compound & space group & system & functional & result \\
\hline
TiPdCuIn & F-43m & - & DFT-HSE06 & average DOS within approximately ±0.2 eV of the Fermi level 0.338 states/eV per atom; average v$_F$ 4.410 10⁵ m/s \\
LiY$_2$O$_3$H & Immm, no. 71 & - & DFT-r2SCAN & bulk elastic modulus 156 GPa \\
Zr2MoCN & C2 & - & MACE-MPA-0 (machine-learned potential) & G$_{VRH}$ 82.61 GPa; Young's modulus (Voigt–Reuss–Hill average) 218.7 GPa; Poisson's ratio from the Hill-averaged bulk and shear moduli 0.323; longitudinal wave speed c$_L$ in a polycrystal 6.524 km s⁻¹; aggregate shear-wave velocity V$_S$ 3.333 km s⁻¹; Θ$_D$ (elastic) 465.8 K \\
V-Nb compound VNb & Fd$\bar{3}$m, no. 227 & - & MACE-MPA-0 (machine-learned potential) & V/N 16.0 Å³/atom \\
Ti-Hf-Nb-In compound Ti$_6$HfNb$_2$In$_3$ & Cmmm, no. 65 & +2.4% biaxial strain in the (001) plane, other dimensions held & rev-vdW-DF2 & average DOS within approximately ±0.4 eV of the Fermi level 1.260 states/eV per atom \\
ZrCuIn & P63mc & on the lattice of ZrAuIn & HSE12s & average DOS within approximately ±0.2 eV of the Fermi level 0.266 states/eV per atom \\
CaInAlS4 & Cmcm & - & DFT-HSE06 & calculated band gap 2.55 eV \\
AlNbO$_4$ (aluminum orthoniobate) & F$\bar{4}$3m, no. 216 & - & r2SCAN-L & ΔE$_f$ -2.91 eV atom⁻¹ \\